We ran r²SCAN on the (101) surface of SrS3 in P-421m (ending in S over Sr, from the bulk band edges) and found that its ionization potential is 4.95 eV.

When Mg vacancy in La2MgPtO6 in P21/c is calculated with r2SCAN with HSE06 band edges (remark: further charges may be stable), the unpaired electrons (charge -1) is 1 and the unpaired electrons (charge -2) is 0.00.

When the (Mg_{Al}–N_{O}) defect complex in theta-aluminium oxide is calculated with PBE0, the transition level above valence band (+2/+1) is 1.08 eV, the transition level above valence band (+1/0) is 1.92 eV, the transition level above valence band (0/-1) is 2.30 eV and the transition level above valence band (-1/-2) is 3.81 eV.

When the (010) facet of double perovskite NdO6SbSr2 (outermost layer O, subsurface O and SrO) is calculated with r²SCAN (remark: 4f levels left out), the filled surface states above valence top is 0.56 eV, the empty surface states below conduction bottom is 0.98 eV and the tensile surface stress averaged over directions is 0.6 N/m.

When S4SnTa in C2/m is calculated with r2SCAN+rVV10, the exfoliation energy is 18.5 meV/Å², the exfoliation energy is 71 meV/atom, the layer states at Fermi level is 0.47 per eV per atom, the layer work function is 5.56 eV and the layer thickness between outermost nuclei is 2.85 Å.

When a Mo_{i} center in La6MoO12 in R-3 is calculated with r2SCAN with HSE06 band edges (remark: further charges may be stable), the transition level above valence band (+6/+5) is 1.80 eV, the transition level below conduction band (+6/+5) is 1.92 eV, the transition level above valence band (+5/+4) is 2.03 eV, the transition level below conduction band (+5/+4) is 1.70 eV, the transition level above valence band (+4/+3) is 2.53 eV and the transition level below conduction band (+4/+3) is 1.19 eV.

We ran r2SCAN with HSE06 band edges on K on Cs's site in Cs(NH3)NH2 in Pnma and found that its unpaired electrons (charge +1) is 1 and its unpaired electrons (charge 0) is 0.00.

When interstitial Sb in Sb2O3 in Pccn is calculated with r2SCAN with HSE06 band edges, the transition level above valence band (+3/+1) is 1.90 eV, the transition level below conduction band (+3/+1) is 1.29 eV, the transition level above valence band (+1/-1) is 2.19 eV and the transition level below conduction band (+1/-1) is 1.00 eV.